* reaction MoO2(acac)2* → MoO2(CH3C(O)CC(CH3)O)(acac)* + H* on Mo(110), acac: acetylacetonate: harmonic transition-state theory on r²SCAN+rVV10//rev-vdW-DF2 (remark: the same calculation in rev-vdW-DF2 missed its lab check on barriers; close to its periodic image, so may depend on the cell's size) log10 of the reverse rate coefficient in s⁻¹ per surface site at 300 °C, for unit coverages of the reacting species -4.5